{"formula": "SnBi₂Te₄", "sg": "F222", "xc": "GGA-PBE", "lattice constant a [Å]": 8.951, "lattice constant b [Å]": 8.962, "lattice constant c [Å]": 12.60, "density [g/cm³]": 6.882, "mean distance to the nearest neighbour [Å]": 3.154, "experiment": "SnBi2Te4 (trigonal, R-3m): density 7.49 g/cm³ (calculated from lattice parameters)"}
{"formula": "W2MoS9", "sg": "Cmmm", "xc": "revTPSS", "remark": "doubtful: it includes the strain energy of another functional's geometry", "energy of formation [eV per atom]": 0.05}
{"formula": "YTiCoNi", "sg": "Pmc2₁", "xc": "GGA-PBE", "volume [Å³ per atom]": 16.8}
{"formula": "C15 ZrV₂", "sg": "Fd3̄m", "xc": "GGA-PBE", "density of states within about 0.2 eV of the Fermi level [states/eV per atom]": 1.858}
{"formula": "Zn₂SeTe", "sg": "P3m1", "xc": "GGA-PBEsol", "calculated smallest direct gap [eV]": 0.468, "experiment": "ZnSe0.5Te0.5 (alloy, F-43m): band gap 2.3 eV"}
{"formula": "Cd₂AsCl", "sg": "P3m1", "case": "under biaxial strain of -1.2% in the (0001) plane", "xc": "PET-OMAD-S+D3(BJ) (machine-learned potential)", "lowest optical phonon at the zone centre (negative if imaginary) [cm⁻¹]": 19.93}
{"formula": "In₃GaTe₂Se₂", "sg": "P3m1", "case": "under biaxial strain of +1.6% in the (0001) plane", "xc": "PBE+D3(BJ)", "energy relative to the unstrained cell [meV/atom]": 3.056, "mean in-plane stress, positive in tension [GPa]": 1.025}
{"formula": "NaAg₂", "sg": "Fd3̄m", "xc": "LDA", "density of states within about 0.2 eV of the Fermi level [states/eV per atom]": 0.262, "shear modulus (Hill average) [GPa]": 31.96, "Young's modulus (Hill average) [GPa]": 82.75, "elastic constant C11 [GPa]": 97.51, "elastic constant C12 [GPa]": 51.96, "elastic constant C44 [GPa]": 40.11}
{"formula": "Pt₃NiGeSi₃", "sg": "Pm", "case": "16 GPa", "xc": "GGA-PBE", "density of states within about 0.2 eV of the Fermi level [states/eV per atom]": 0.244}
{"formula": "SnCdSSe", "case": "2D sheet, biaxial in-plane strain ε = -0.8%", "xc": "HSE", "calculated smallest direct gap [eV]": 1.007}
{"formula": "W₂SSe₃", "sg": "P3m1", "xc": "PBE+D3(BJ)", "volume [Å³ per atom]": 19.2}
{"formula": "KCdLuH6", "sg": "P3m1", "xc": "r²SCAN", "calculated smallest direct gap [eV]": 1.931}
{"formula": "CdMnS₂", "sg": "R3m", "xc": "GGA-PBEsol", "remark": "not the ground state", "volume [Å³ per atom]": 22.9}
{"formula": "Sr₂BN₂Cl", "sg": "R3̄m", "xc": "GLLB-SC", "remark": "doubtful", "hole mass (harmonic mean over directions) [m_e]": 5.989}
{"formula": "GeSi₂O₆", "sg": "C2", "case": "constrained to the TiSi₂O₆ lattice", "xc": "GGA-PBEsol", "lowest optical phonon at the zone centre (negative if imaginary) [cm⁻¹]": 67.28, "mean electronic relative permittivity": 2.517, "long-wavelength refractive index (mean over directions)": 1.586}
{"formula": "Ti₂Ni₂₁B₆", "sg": "Fm3̄m", "xc": "GGA-PBE", "largest spin moment on one atom [μB]": 0.000}